According to GGA-PBEsol, Sb_Ta⁰ in half-Heusler TaRuSb (supercell size: 24 atoms, reference: pure elements) has a formation enthalpy of 1.3 eV. At the GGA-PBE level, V_Ti⁰ in FeB-type TiSi (space group Pnma, no. 62) (Si-rich case, periodic cell with 32 atoms) shows a formation enthalpy of 1.7 eV. According to GGA-PBE, V_Al⁰ (next to 8 Al, 1 Nb, 2 Ta and 1 Ti) in orthorhombic Al9 Nb1 Ta1 Ti1 (space group Fmm2, no. 42) (supercell size: 36 atoms, reference: pure elements) has a formation enthalpy of 2.2 eV. At the GGA-PBE level, V_Ge⁰ in tetragonal Ge1 O2 (space group I4₁/amd, no. 141) (Ge-rich case, periodic cell with 30 atoms) shows a formation enthalpy of 10.8 eV. According to GGA-PBEsol, Oᵢ⁰ in trigonal C5 Si4 Ta1 (space group P3m1, no. 156) (supercell size: 40 atoms, reference: pure elements) has a formation enthalpy of -1.5 eV. According to GGA-PBEsol, a neutral W vacancy in Na2WO4 (space group Fd-3m) (56-atom cell, from the pure elements) (remark: doubtful) has a formation enthalpy of 17.5 eV. According to LDA, V_O⁰ (next to 1 Ge and 2 Hf) in orthorhombic Ge1 Hf1 O4 (space group Cmmm, no. 65) (supercell size: 24 atoms, reference: pure elements) (remark: doubtful: it includes the strain energy of another functional's geometry) has a formation enthalpy of 5.7 eV. According to vdW-DF2, a neutral Ti interstitial in Ba2TiNbO6 (space group P4/mmm) (30-atom cell, from the pure elements) (remark: doubtful: it includes the strain energy of another functional's geometry) has a formation enthalpy of 6.2 eV. According to GGA-PBEsol, Ga_Te⁰ in tetragonal Ga2 S2 Te1 (space group I4₁md, no. 109) (supercell size: 30 atoms, reference: pure elements) has a formation enthalpy of 2.2 eV. At the PET-OMAD-S (machine-learned potential) level, a neutral Ag vacancy in Nb3Ag (space group P2/m) (32-atom cell, Nb-rich) shows a formation enthalpy of 2.3 eV. According to SevenNet-l3i5 (machine-learned potential), Oᵢ⁰ in hexagonal-diamond Ge (supercell size: 36 atoms, reference: pure elements) has a formation enthalpy of -1.1 eV. According to MACE-MPA-0 (machine-learned potential), V_In⁰ (next to 3 As and 1 Sb) in monoclinic Al2 As3 In3 Sb2 (space group Cm, no. 8) (supercell size: 30 atoms, reference: pure elements) has a formation enthalpy of 1.8 eV. According to GGA-PBE, Co_Si⁰ (next to 2 Co, 2 Ni and 6 Si) in orthorhombic Co1 Ni3 Si8 (space group Pmmm, no. 47) (supercell size: 24 atoms, reference: pure elements) has a formation enthalpy of 0.8 eV. At the r²SCAN level, Mg_Sc⁰ in CsCl-type MgSc (Mg-rich case, periodic cell with 32 atoms) shows a formation enthalpy of 0.1 eV. According to LDA, a neutral Cu interstitial in CuAu-ordered Ga2PAs (space group P-4m2) (32-atom cell, from the pure elements) has a formation enthalpy of 2.1 eV. At the GGA-PBEsol level, a neutral Ge-on-Co antisite in CoNiGe4 (space group R-3m) (24-atom cell, from the pure elements) shows a formation enthalpy of 2.2 eV. At the GGA-PBE level, Al_Co⁰ in rhombohedral Al4 Co1 Ni1 Ru2 (space group R3̄m, no. 166) (supercell size: 32 atoms, reference: pure elements) shows a formation enthalpy of 1.6 eV. According to PBE+D3(BJ), Hᵢ⁰ in trigonal Hg3 Se1 Te2 (space group P3m1, no. 156) (supercell size: 24 atoms, reference: pure elements) has a formation enthalpy of 1.0 eV. According to GGA-PBEsol, V_N⁰ in hexagonal Ba3 Li1 N1 (space group P6₃/mmc, no. 194) (supercell size: 30 atoms, reference: pure elements) (remark: doubtful: two programs disagree under PBEsol) has a formation enthalpy of 2.3 eV. At the r²SCAN+SOC level, v_C⁰ (next to 3 Hf and 3 Nb) in rhombohedral C4 Hf1 Nb2 V1 (space group R3m, no. 160) (supercell size: 32 atoms, reference: pure elements) (remark: doubtful: it includes the strain energy of another functional's geometry) shows a formation enthalpy of 1.2 eV. At the GGA-PBEsol level, a neutral Se-on-Pb antisite (next to 5 S and 1 Se) in Pb2Sn4S3Se3 (space group Pm) (24-atom cell, from the pure elements) shows a formation enthalpy of 2.1 eV. According to r²SCAN, a neutral Ni vacancy in PtNiSi2 (space group Pmn21) (32-atom cell, from the pure elements) (remark: doubtful: it includes the strain energy of another functional's geometry) has a formation enthalpy of 1.9 eV. According to GGA-PBEsol, V_Ta⁰ in tetragonal Co2 Ir1 Ta1 (space group P4/mmm, no. 123) (supercell size: 32 atoms, reference: pure elements) has a formation enthalpy of 4.8 eV. According to PET-OMat-S (machine-learned potential), a neutral N-on-Al antisite in wurtzite AlN (space group P63mc) (36-atom cell, Al-rich) has a formation enthalpy of 12.3 eV. According to r²SCAN+rVV10, Bᵢ⁰ in C14 HfAl₂ (space group P6₃/mmc, no. 194) (Al-rich case, periodic cell with 36 atoms) (remark: doubtful: it includes the strain energy of another functional's geometry) has a formation enthalpy of 2.3 eV. According to PET-OMat-S (machine-learned potential), V_Se⁰ (site 3 of 4) in trigonal Pt1 Se8 Sn3 (space group P3̄m1, no. 164) (supercell size: 36 atoms, reference: pure elements) (remark: doubtful: it includes the strain energy of another functional's geometry) has a formation enthalpy of 1.6 eV. According to PBE+D3(BJ), a neutral Ga vacancy (next to 1 Ga and 3 Se) in InGa3TeSe3 (space group P3m1) (under -0.75% of biaxial strain in the (0001) plane (on the ordered crystal's own axes), 32-atom cell, from the pure elements) has a formation enthalpy of 1.4 eV. At the GGA-PBE level, Hᵢ⁰ in alpha-WSi₂ (-2.4% biaxial (001) strain, 27-atom supercell, W-rich conditions) shows a formation enthalpy of 1.8 eV. At the LDA level, S_Co⁰ in cubic Co1 S1 Sb1 (space group P2₁3, no. 198) (supercell size: 24 atoms, reference: pure elements) (remark: doubtful: it includes the strain energy of another functional's geometry) shows a formation enthalpy of 1.3 eV. At the GGA-PBEsol level, V_N⁰ (next to 3 Ti and 3 Zr) in trigonal N3 Ti2 Zr1 (space group P3̄m1, no. 164) (supercell size: 24 atoms, reference: pure elements) shows a formation enthalpy of 3.2 eV. According to PET-OMat-S (machine-learned potential), V_C⁰ in orthorhombic C1 Ge2 Si1 (space group Pmn2₁, no. 31) (supercell size: 32 atoms, reference: pure elements) has a formation enthalpy of 1.6 eV. At the GGA-PBE level, As_Al⁰ in tetragonal Al2 As1 P1 (space group P4̄m2, no. 115) (supercell size: 32 atoms, reference: pure elements) shows a formation enthalpy of 2.4 eV.